Simulation summary

Compound	Symmetry	Method	Remark	Mixing energy relative to AlAs and AlSb in the Fm-3m structure [meV per atom]
cubic ordered AlSb0.75As0.25	Pm-3m, no. 221	DFT (PBEsol)	doubtful: the cell and its end members may not have kept one structure	45.84
cubic ordered AlSb0.25As0.75	Pm-3m, no. 221	OFR2	doubtful: the cell and its end members may not have kept one structure	54.63